Compound & Space group & System & Theory & Remark & Result \\
\hline
cubic AlSb & F$\bar{4}$3m & Zn substituting for Al at the Al core of a 30° Shockley partial, Burgers vector 1/6⟨112⟩, line along ⟨110⟩, glide plane (111), core structure: glide set, with its core atoms paired along the line, one defect per 17.5 Å of line & HSE06 on r2SCAN geometries & the same calculation in r2SCAN missed its lab check in Si; includes the potential of a charged line, which depends on the cell & defect–dislocation interaction energy, attraction counted as positive, Fermi energy 0.28 eV above the valence band edge 1.03 eV; defect–dislocation interaction energy, attraction counted as positive, Fermi energy 1.35 eV above the valence band edge -0.02 eV \\
cubic Nb & Im$\bar{3}$m & Nb-site Cr impurity at the screw dislocation (b = 1/2⟨111⟩), Burgers vector 1/2⟨111⟩, line along ⟨111⟩, one defect per 8.5 Å of line & r2SCAN on PBEsol geometries & this method missed its lab check in other metals; relaxed with another moment than this method's; only the best place tried, as it's hardly bound or is repelled & binding energy to the dislocation (positive = attractive) -0.02 eV \\